With HSE06, we obtain for CuPt-ordered GaAs0.5P0.5 [R3m, No. 160] a calculated minimum vertical gap between the valence and conduction bands of 1.86 eV. In the lab, GaAs0.5P0.5 (alloy, F-43m) shows a smallest direct gap of 2.04 eV (polycrystal, 1e+17 carriers per cm³, 300 K, electroreflectance).

Calculations on Ga2Cu2TeSe3 [C2, No. 5] with r2SCAN yield a ρ_calc of 5.67 g/cc, a decomposition energy (negative if stable) of 14 meV/atom and a crystal binding energy relative to isolated atoms of 3.42 eV atom⁻¹.